We ran DFT-r2SCAN on a complex of an oxygen interstitial and an oxygen interstitial in InGaZnO4 (P2/m, no. 10) (Ga and Zn ordered in rows, charge -2, C1 symmetry, local vibrational mode: the highest of 2, mainly a stretch of O-O) (remark: its lab check passed, but had no case like this; the structure may be metastable in r2SCAN; may depend on the cell's size and k-points) and found that its harmonic frequency is 885 cm^-1, its ω_harm (¹⁸O substituted for ¹⁶O at both defect O atoms) is 860 cm^-1 and its localized-mode frequency in the harmonic approximation with an O at 1.50 Å from the defect's O labeled as ¹⁸O rather than ¹⁶O is 861 cm^-1.

We ran r²SCAN+rVV10 on a free-standing (010) slab of polar orthorhombic (Pca21) HfO2 with 6 cation layers (top and bottom surfaces each with 2 NH replacing oxygen per 26 Å² cell, polar direction c) (remark: not checked against measurements) and found that its average bond length d_avg in cation layer 1 from the surface (mean of both sides of the slab) is 2.089 angstrom, its average bond length d_avg in cation layer 2 from the surface (mean of both sides of the slab) is 2.121 angstrom and its average bond length d_avg in cation layer 3 from the surface (mean of both sides of the slab) is 2.128 angstrom.

We ran LAK on r²SCAN geometries on an O atom (bonded to 1 In, 1 Ga and 1 Zn at 1.81 to 2.22 Å) in amorphous In-Ga-Zn oxide (In:Ga:Zn = 3:1:2) (defect-free, quenched sample 5) (remark: such values missed their lab check; a learned potential made the glass; the sign means little, as η is near 1) and found that its ¹⁷O QCC (C_Q) is -3.26 MHz.

When inward diffusion of F at the stepped Mo(321) surface (1.8 F atoms/nm², from its most stable site on the surface to that up to 2.15 Å deep) is calculated with RPBE on rescaled rev-vdW-DF2 geometries (remark: not checked against measurements), the overall barrier height excluding zero-point energy is 5.98 eV.

We ran transition-state theory on HSE06-D3(BJ)//r²SCAN+rVV10 on the reaction CHO2* + H2O → HCOOH + OH* at a full inhibitor layer of HCOOH (bound by HCOOH + OH* → CHO2* + H2O; 4.1 per nm²) on amorphous SiO2 surface bearing 4.1 OH groups per nm² (1.45 nm² slab cell, gas phase at 10 Pa) (remark: r2SCAN+rVV10 missed its lab check on layers' densities and losses; one patch of a glass that a learned potential made; the reference surface relaxed to a lower form; the slab has a lower form) and found that its Arrhenius activation energy E_a with the adsorbed state as initial state, T = 250 °C is 0.37 eV, its log10 of the rate constant from the adsorbed state in s⁻¹ at 250 °C is 6.8, its log10 of the rate constant of the reverse reaction in s⁻¹ at 250 °C is 5.5, its Arrhenius activation energy for desorption of the gaseous product at 250 °C is 0.37 eV, its log10 of the first-order rate constant for desorption of the gaseous product in s⁻¹ at 250 °C is 12.6 and its log10 γ (γ = reaction probability per collision) at 250 °C is -4.0.

When the elementary step SiH2F* + * → SiHF* + H* on NiSi2(111) with Si termination is calculated with r²SCAN+rVV10//rev-vdW-DF2 (remark: not checked against measurements), the reaction energy relative to isolated adsorbed species, without coadsorbate interactions is 0.04 eV.

We ran RPBE on Cu3Au-type PtCu3 and found that its unit-cell parameter a is 3.764 angstrom. Experiment gives it a = 3.717 Å (cubic).

We ran r²SCAN+rVV10 on a 4-atom Ta cluster on Ru(0001) (unreacted with the surface) (remark: this method missed its lab check) and found that its energy of the heaped or upright form less the flat-lying form is 2.02 eV.

We ran ωB97M-V//ωB97X-D3(BJ) on the gas-phase dissociative electron attachment e⁻ + SiMe2(OMe)2 → SiMe(OMe)2 + CH3⁻ (remark: not checked against measurements) and found that its thermochemical threshold at 0 K is 4.11 eV.

We ran DD-PBE0 on HSE06 geometries on a complex of a substitutional germanium atom and carbon at an interstitial site in Si (charge -1, spin 1/2, about Cs symmetry, nucleus: Si with 1 C at 1.80 Å, 2 Si at 2.32 Å and 1 Ge at 2.47 Å, 3.02 Å from the atom with the most spin) (remark: the isotropic part lacks core polarization) and found that its isotropic HFCC of ²⁹Si is -64.9 MHz and its axial spin-dipolar term b of the ²⁹Si A-tensor (A∥ = a_iso + 2b) is -1.12 MHz.

When a Zn atom (bonded to 4 O; 3.72 Å from the defect) at interstitial H (charge -1; as a hydroxyl; nearest metals Zn at 2.4 Å, Zn at 2.4 Å, Zn at 2.6 Å, Zn at 2.6 Å and Zn at 2.7 Å) in amorphous Ga-Zn oxide (Ga:Zn = 1:5) is calculated with LAK on r²SCAN geometries (remark: such values missed their lab check; a learned potential made the glass; metals trap two of the electrons, and in HSE06 such forms are almost never as stable as charge +1; includes a lasting rearrangement of the glass), the zinc-67 quadrupolar coupling C_Q is -13.0 MHz.

We ran r²SCAN+rVV10 on GaN with 8.33% cation-site Gd doping in the layered-hexagonal (h-BN-type) phase, layers held planar (epitaxially strained to the (0001) plane of the wurtzite phase at +3% biaxial strain, single Ga44Gd4N48 SQS) and found that its Ga effective coordination number is 3.4, its average first-shell bond length of Ga is 1.923 angstrom, its Gd effective coordination number is 4.4, its average first-shell bond length of Gd is 2.240 angstrom, its N effective coordination number is 3.2 and its average first-shell bond length of N is 1.930 angstrom.

We ran BEEF-vdW on rescaled rev-vdW-DF2 geometries on atomic Si on the Al-terminated RuAl(100) surface (1.4 Si atoms/nm², most stable site) (remark: the same calculation in rev-vdW-DF2 missed its lab check on pure metals) and found that its adsorption energy (Si taken from solid Si, negative if exothermic) is 0.09 eV.

We ran HSE06 band edges on the r²SCAN+rVV10 line-up on a metal-ferroelectric-metal stack of (001)-oriented P4mm KNbO3 and Al(001) electrodes at zero bias (16 cation planes thick, ending in NbO2 below and KO above, fcc Al strained to fit the film, abrupt single-domain model, polarized toward the top interface) (remark: this method missed its lab check; an electrode reconstructed; sensitive to the k-mesh; carriers spilled into the film in r2SCAN+rVV10, so barriers and fields reflect a pinned band edge, not the interface) and found that its Φ_n (P pointing away from the interface) is -0.19 eV, its electron Schottky barrier height with polarization pointing toward the interface is -0.11 eV, its hole barrier Φ_h at the interface with negative bound polarization charge is 3.10 eV and its φ_Bp at the interface where P points from the film into the electrode is 3.02 eV.

When the reaction Cu(P(CH3)3)(acac)* → Cu(P(CH3)3)* + acac* on Cu(111) (acac: acetylacetonate) is calculated with harmonic transition-state theory on optB88-vdW//rev-vdW-DF2 (remark: the same calculation in rev-vdW-DF2 missed its lab check on barriers), the log10(k_1/s⁻¹), forward step, T = 200 °C is 9.0, the log10(k_1/s⁻¹), forward step, T = 300 °C is 9.7, the log10(k_1/s⁻¹), forward step, T = 400 °C is 10.2, the log10 of the reverse reaction rate per site in s⁻¹ at unit coverages and 300 °C is 12.5 and the base-10 logarithm of the reactive sticking coefficient at 300 °C is 0.0.

We ran HISS on a Ga vacancy with added H near the interface of amorphous HfO2 on amorphous InGa3Zn2O8 (3.0 angstroms inside the InGa3Zn2O8 (amorphous) from interface 1) (remark: one site in one model; includes a wider rearrangement of the stack; the passivant doesn't stay bonded at the defect; its depth differs with its charge; not checked against measurements) and found that its binding energy E_b referenced to an isolated H atom, positive for a bound state, for the Fermi level at the middle of the amorphous InGa3Zn2O8 band gap is 4.63 eV.